First-principles data

With DFT (PBEsol), we obtain for a neutral Zn-on-Cd antisite in magnesium cadmium zinc oxide MgCdZn2O4 (I-42m) (32-atom cell) a calculated widest gap near the Fermi level of 0.870 eV and a calculated gap between filled and empty levels of 0.870 eV.
With WC, we obtain for Cd substituting for Au (14-fold site) in magnesium gold arsenide Mg4Au3As (R-3m) (1 in 12) a density of states within about 0.4 eV of the Fermi level of 0.275 states/eV per atom.
Calculations on the hafnium tin selenide HfSnSe4 (P-1) with DFT (r2SCAN) yield a density of states within about 0.4 eV of the Fermi level of 0.235 states/eV per atom.
Calculations on Cs2NiPo2(010) surface (Immm) (8.4 Å film) with HSE12 yield an electron affinity of 2.44 eV.
Calculations on Sc2Bi (P4/nmm) with GAM yield a density of states within about 0.4 eV of the Fermi level of 0.907 states/eV per atom.
Calculations on the (0001) surface of strontium iridium nitride Sr3IrN3 (P63/m) (5.2 Å film) with SG4 yield a work function of 2.55 eV.
With DFT (r2SCAN), we obtain for a (11-20) film of strontium palladium antimonide SrPdSb (about 9 Å thick (on the ordered crystal's own axes), with As for the outermost Sb) a density of states within about 0.2 eV of the Fermi level of 0.759 states/eV per atom.
With r²SCAN+D3(BJ), we obtain for the (10-10) surface of titanium bismuth phosphide Ti6Bi2P (P-62m) (18.8 Å film) a surface energy of 1.55 J/m².
Calculations on a neutral Hf interstitial in BrCs2HfI5 (I4mm) (36-atom cell) with DFT (PBEsol) yield a largest shift of a host atom of 0.749 Å.
Calculations on CsK3Au4 (Im-3m) with DFT (r2SCAN) yield a volume of 32.9 Å³ per atom.
Calculations on a (110) film of InGaAs2 (about 8 Å thick) with MS0 yield an electron affinity of 3.83 eV.
Calculations on 3R-MoS2 with r²SCAN+D3(BJ) yield a calculated widest gap near the Fermi level of 1.004 eV and a calculated gap between filled and empty levels of 1.004 eV.